When Au1 Rb1 Sn1 Te3 in Ibam is calculated with r²SCAN, the computed Eg is 0.98 eV.
When Ge1 K2 Mg1 O4 in Pca2_1 is calculated with r²SCAN, the volumetric mass density is 3.23 g cm⁻³, the E_hull (compound itself excluded from the hull) is -12 meV atom⁻¹ and the cohesion energy is 4.54 eV atom⁻¹.
We ran r²SCAN on ordered Sn0.5Ge0.5Se in Cm and found that its volumetric mass density is 5.58 g cm⁻³, its E_hull (compound itself excluded from the hull) is 66 meV atom⁻¹ and its cohesion energy is 3.33 eV atom⁻¹.
When Ba1 Co1 Na2 O4 in I-42m (temperature: 300) is calculated with Boltzmann equation in PET-OMat, on a structure that the potential relaxed and DFT didn't, the MLIP-BTE ⟨κ_lat⟩ at room temperature is 1.46 W/(m·K), the maximum directional lattice thermal conductivity κ_lat at room temperature (BTE with MLIP force constants) is 1.64 W/(m·K), the κL along the lowest-κ direction at room temperature (MLIP, BTE) is 1.10 W/(m·K), the κL,max/κL,min at room temperature (MLIP, BTE) is 1.49, the κL,avg (300 K, isotopically pure, BTE, MLIP) is 1.46 W/(m·K) and the mean relative phonon linewidth at room temperature (BTE, machine-learning potential) is 6.50 %.
We ran Boltzmann equation in r2SCAN, with Bi's mass set to 121.8 on half-Heusler YNiBi (temperature: 300, mass of: Bi, mass: 121.8) and found that its wave-like tunneling fraction of the lattice thermal conductivity at room temperature from the Boltzmann transport equation in r2SCAN with the mass of one element altered is 1.05 %, its four-phonon scattering fraction for heat-carrying modes at room temperature from the Boltzmann transport equation with r2SCAN and an altered atomic mass for one element is 12.3 %, its mean free path Λ50 at which the normalized cumulative κ_lat reaches 0.5 (r²SCAN BTE, one element's mass modified, T = 300 K) is 26.5 nm, its BTE-calculated LTC along the a axis at room temperature using r2SCAN with one element assigned a different mass is 10.35 W/(m·K), its phonon thermal conductivity along the b axis at room temperature from r²SCAN Boltzmann transport calculations with the mass of one atomic species modified is 10.35 W/(m·K) and its lattice thermal conductivity along the c axis at room temperature (BTE, r2SCAN, one element's mass modified) is 10.35 W/(m·K).
When Al1 B1 Mg2 O5 in Pbam (temperature: 300) is calculated with r²SCAN, the max. principal κL (300 K, BTE, r2SCAN) is 29.05 W/(m·K), the isotope-pure κph at room temperature, averaged over directions (BTE, r2SCAN) is 19.66 W/(m·K), the four-phonon contribution to the total scattering rate of heat-carrying phonons at room temperature (BTE, r2SCAN) is 5.0 %, the mean free path above which phonons carry half of the heat at room temperature (Boltzmann transport, r²SCAN) is 31.4 nm, the aa component of the lattice thermal conductivity tensor at room temperature (BTE with r2SCAN force constants) is 16.23 W/(m·K) and the phonon thermal conductivity along b at room temperature from r²SCAN Boltzmann transport calculations is 12.14 W/(m·K).
We ran ensemble Monte Carlo (on r2SCAN's valleys corrected by HSE06) on Li3MgGeP3 in Cm (bands: hse06, direction: fastest, kelvin: 300, field: 100, length: 50) (remark: with couplings borrowed from higher states) and found that its electron vd (100 kV/cm) is 1.86 10⁷ cm/s, its average carrier energy for electrons under a 100 kV/cm applied field is 0.180 eV, its electron ⟨v⟩ over the first 50 nm travelled at F = 100 kV/cm is 1.85 10⁷ cm/s and its electron mobility parallel to the electric field (Monte Carlo) is 450 cm² V⁻¹ s⁻¹.
When In1 N4 Ti5 in P-3m1 is calculated with r²SCAN (remark: the magnetic order is undecided), the net magnetization is 0.00 Bohr magnetons per atom.
When B2 C6 Li3 in Fmm2 is calculated with r²SCAN, the phonon-limited resistivity at room temperature along the most conductive direction (r2SCAN) is 5.42 μΩ-cm, the ratio of the largest to the smallest principal resistivity calculated with r2SCAN is 2.70, the r2SCAN electron-phonon resistivity at 77 K in the Ziman approximation is 0.32 μΩ-cm, the temperature coefficient of resistivity (TCR) due to electron-phonon scattering at room temperature, calculated with r2SCAN is 0.610 % per K, the τ_Drude (300 K, r2SCAN) is 28.4 fs and the plasma energy ħω_p (r2SCAN) is 4.62 eV.
We ran GGA-PBEsol on half-Heusler FeZrTe and found that its bulk elastic modulus is 153 GPa.
When Cs6Rb2HfSnO8 in P21 is calculated with r²SCAN, the net magnetization is 0.00 Bohr magnetons per atom.
We ran r²SCAN on Ni4(SeO3)2ClF3 in Pc and found that its maximum magnetic moment on an individual atom is 1.68 μ_B, its saturation magnetisation μ_0M_s is 0.00 T and its energy gain of the FM state over the most stable alternative spin configuration is -18 meV per magnetic atom.
When a (211)-oriented Au4 Sc3 Zr1 surface in Im-3m is calculated with r²SCAN, the specific surface energy is 1.38 J m⁻².
We ran r2SCAN+rVV10 on In8AsP7 in F-43m (temperature: 300) and found that its max. principal κL (300 K, BTE, r2SCAN) is 40.03 W/(m·K), its isotope-pure κph at room temperature, averaged over directions (BTE, r2SCAN) is 40.27 W/(m·K), its four-phonon contribution to the total scattering rate of heat-carrying phonons at room temperature (BTE, r2SCAN) is 23.0 %, its mean free path above which phonons carry half of the heat at room temperature (Boltzmann transport, r²SCAN) is 596.8 nm, its aa component of the lattice thermal conductivity tensor at room temperature (BTE with r2SCAN force constants) is 40.03 W/(m·K) and its phonon thermal conductivity along b at room temperature from r²SCAN Boltzmann transport calculations is 40.03 W/(m·K).
When MgIn2SiP4 in I-4 is calculated with r2SCAN+rVV10, the E_form is -0.42 eV atom⁻¹.
When Fe1 Ni1 P6 in C2/m is calculated with r²SCAN, the volumetric mass density is 4.32 g cm⁻³, the E_hull (compound itself excluded from the hull) is -19 meV atom⁻¹, the cohesion energy is 4.11 eV atom⁻¹ and the density of states at the Fermi level is 0.04 per eV per atom.
When Ba2 Ge1 Te1 in Cmcm is calculated with r2SCAN+rVV10, for the best-conducting or the mean polarisation (remark: above a zero of ε1 at 0.41 eV that is too damped to count), the lowest plasmon energy (best-conducting or mean polarization) is 10.43 eV.
We ran r2SCAN+rVV10 on As1 S1 Sc3 Se1 in P3m1 and found that its volumetric mass density is 4.59 g cm⁻³, its E_hull (compound itself excluded from the hull) is 29 meV atom⁻¹, its cohesion energy is 5.47 eV atom⁻¹ and its density of states at the Fermi level is 0.44 per eV per atom.
When Br1 Cl3 F4 O8 Sb8 in P1 is calculated with Meep, on r2SCAN+rVV10 with the gap of HSE06, the wire-grid polarizer extinction ratio at 193 nm is 47.0 dB and the wire-grid transmittance T at λ = 193 nm is 27 %.
We ran r²SCAN on V5CN4 in P-6m2 and found that its modulus of elasticity in shear is 245 GPa and its elastic modulus is 593 GPa.
When Cu9 Ga4 Li2 Ni1 S16 in I-42m is calculated with r²SCAN, the volume is 18.2 Å³/atom.
We ran r²SCAN on Mg1 Nb6 O16 in P1 and found that its computed Eg is 3.07 eV.
We ran r²SCAN on O6 Sc5 in C2/m and found that its spread of SC gap Δ(k) over the FS, r2SCAN is 36 %, its coherence length ξ of the defect-free superconductor calculated with the r2SCAN functional is 74 nm, its defect-free London length λL with the r2SCAN functional is 54 nm, its λep⟨(ħω)²⟩ with the r²SCAN functional is 917 meV², its logarithmic moment ω_log of the Eliashberg spectral function at the r2SCAN level is 35.3 meV and its depairing current density Jd of the defect-free crystal is 46 MA/cm².
When ordered Sn0.75Ge0.25Te in R3m (temperature: 600, bands: hse06, carriers: electrons, doping: 19) is calculated with phonons at Γ and the response to a field (r2SCAN), the total (electronic + ionic) dielectric constant passed to AMSET is 158.6 and the effective polar optical phonon energy is 15 meV.
When H8SiBC4N in P-1 is calculated with r2SCAN+D4, the net magnetization is 0.00 Bohr magnetons per atom.
We ran r²SCAN on Mg2 Na2 Zn15 in R-3m and found that its spectral width of the hyperbolic region is 0.00 eV, its C*ab is 1, its L* value is 90, its CIELAB red–green component is 1, its CIE b* is 0.0 and its lowest principal plasma energy is 5.44 eV.
When the (10-12) surface of Sc2MoC2N in P63/mmc is calculated with r²SCAN, the specific surface energy is 1.96 J m⁻².
We ran HSE on BaO2 in Pnnm and found that its computed Eg is 5.02 eV.
When Mg1 O3 Zn2 in P6_3mc is calculated with r2SCAN for the defects, against the other code's G0W0 band edges, the Fermi-level limit for hole doping measured upward from the one-shot GW valence band top is 0.75 eV and the n-type dopability limit EC − EF (EC from one-shot GW) is -1.42 eV.
When Cr3Co2CP in Fd-3m is calculated with r²SCAN, the E_form is -0.18 eV atom⁻¹.
We ran G₀W₀@r2SCAN on Ge1 Pd1 S1 in P2_13 (start: r²SCAN, carriers: electrons) and found that its electron effective mass m* from single-shot GW along the axis of smallest mass is 1.66 mₑ, its me* (G0W0, heaviest direction) is 1.66 mₑ, its assured DOS mass md* for electrons from G₀W₀ is 3.23 mₑ, its Nv*K* (electrons, G_0W_0) is 2.7 and its assured n-type complexity factor calculated with G0W0 is 2.7.
We ran r2SCAN+rVV10 on NbNiTe5 in Cmcm and found that its E_form is -0.38 eV atom⁻¹.